First-principles data

formula & space group & functional & r2SCAN refractive index & birefringence calculated with r²SCAN \\
\hline
Cu2AlBS4 & I-42m, tetragonal & r²SCAN, on the structure from HSE06, of the electrons alone & 2.586 & 0.124 \\
LiCuO (lithium copper oxide) & I4/mmm, tetragonal & r²SCAN, on the structure from HSE06, of the electrons alone & 2.316 & 0.156 \\